Computed values

| Crystal | Space group | Theory | Remark | Energy of mixing from Au2AgZn and Au2AgCd in the P4/mmm structure [meV/atom] |
|---|---|---|---|---|
| tetragonal CdZnAg2Au4 | I4/mmm, No. 139 | rev-vdW-DF2 | doubtful: it includes the strain energy of another functional's geometry | 18.38 |